DFT results

At the HSE06 level, Li on Al's site next to Zn on Al's site in wurtzite AlN (P63mc) (charge -1, spin 1, about Cs symmetry, nucleus: Al with 4 N at 1.86 to 1.91 Å, 4.63 Å from the atom with the most spin, mean of 4 alike) (remark: the isotropic part lacks core polarization) shows a principal ²⁷Al hyperfine value (smallest in size) of -13.0 MHz, a principal ²⁷Al hyperfine value (middle in size) of -14.5 MHz and a principal ²⁷Al hyperfine value (largest in size) of -14.7 MHz.